{"compound": "ordered SrZr0.5Ti0.5O3", "space_group": "P4mm", "method": "GGA-PBE", "formation energy per atom [eV/atom]": -3.22}
{"compound": "HgMnAl4Se8", "space_group": "F-43m", "method": "GGA-PBE", "remark": "not the ground state", "hole effective mass (harmonic mean over directions) [m₀]": 0.486, "maximum local spin moment [μB]": 4.737}